Calculated properties

formula	system	functional	calculated electronic band gap [eV]
MgY2Au	(110) slab, about 8 Å thick, with Hg for the outermost Au	DFT-r2SCAN	0.00